aluminum selenide (P3m1, no. 156) was studied in r2SCAN+rVV10, where its mean Bader charge (Al) equals 2.22 e and its mean Bader charge (Se) equals -1.48 e. Within r2SCAN meta-GGA, Cr$_{2}$Y$_{2}$Ge$_{2}$C (C2/m, no. 12) is found to have a band centre from the Fermi level (filled shells, Ge 4p) of -3.02 eV, an electrons per atom (filled shells, C 2p) of 3.3 and a band centre from the Fermi level (filled shells, C 2p) of -3.38 eV. Sn$_{2}$Ag$_{2}$Sr (C2/m, no. 12) was studied in r2SCAN meta-GGA, where its unscreened plasma energy of free electrons equals 5.41 eV, its least unscreened plasma energy over polarisations equals 4.81 eV, its lowest plasmon equals 11.56 eV, its sunlight absorbed by an opaque piece equals 46 %, its daylight through a 10 nm film equals 35 % and its width of hyperbolic range equals 0.00 eV. Within r2SCAN meta-GGA, La2Cu4Ge3As (P4mm) is found to have an electrons per atom (filled shells, La 5d) of 2.3, a band centre from the Fermi level (filled shells, La 5d) of -2.98 eV, an electrons per atom (filled shells, La 4f) of 0.2, a band centre from the Fermi level (filled shells, La 4f) of -2.00 eV, an electrons per atom (filled shells, Cu 3d) of 9.7 and a band centre from the Fermi level (filled shells, Cu 3d) of -3.53 eV. TiCu2Zn4 (Cmmm) was studied in r2SCAN meta-GGA, where its nearest neighbours (Cu–Cu) equals 2.36 Å, its nearest neighbours (Cu–Zn) equals 2.48 Å and its nearest neighbours (Ti–Ti) equals 2.75 Å. ZnO (F-43m) was studied in r2SCAN + spin-orbit coupling, where its valence split off energy equals 0.042 eV, its valence spin splitting equals 0.00 meV and its conduction spin splitting equals 0.00 meV. Within r2SCAN meta-GGA, Zn$_{2}$Rh$_{4}$FeGe (P4/mmm, no. 123) is found to have a shear modulus of 95.1 GPa, a Young's modulus of 248 GPa, a Poisson ratio of 0.31, a density of 10.5 g/cm³, a hydrostatic bulk modulus of 213 GPa and a universal anisotropy index of 0.11. InMg$_{2}$NaF$_{8}$ (Cmmm, no. 65) was studied in r2SCAN meta-GGA, where its mean electron effective mass equals 0.67 m_e. Within r2SCAN meta-GGA, Ga$_{5}$Zn$_{3}$Ca$_{2}$ (P$\bar{4}$m2, no. 115) (remark: metallic, and in good metals electrons carry most of the heat) is found to have a bulk over shear modulus of 2.13, a longitudinal sound speed of 4.37 km/s, a transverse sound speed of 2.35 km/s, a mean sound speed of 2.62 km/s, a Debye temperature of 293 K and a minimum lattice thermal conductivity of 0.71 W/(m K). Ga$_{2}$YBa (P4/mmm, no. 123) was studied in r2SCAN meta-GGA, where its reflectance (450 nm) equals 54 %, its reflectance (550 nm) equals 60 %, its reflectance (633 nm) equals 59 % and its reflectance (650 nm) equals 58 %. Within r2SCAN+rVV10 shifted to the HSE06 gap, C$_{2}$H$_{3}$F$_{2}$NO (P2$_{1}$/c, no. 14) is found to have a refractive index at 589 nm (along b) of 1.46, a refractive index at 589 nm (nearly perpendicular to the ab plane) of 1.50 and a refractive index at 589 nm (at 3° from a) of 1.69. Within HSE06 hybrid DFT, Mn$_{2}$Fe$_{3}$SnP$_{6}$O$_{24}$ (P1, no. 1) is found to have a sizes of the largest moments within atomic spheres (Mn) of 4.26 μB and a sizes of the largest moments within atomic spheres (Fe) of 4.03 μB.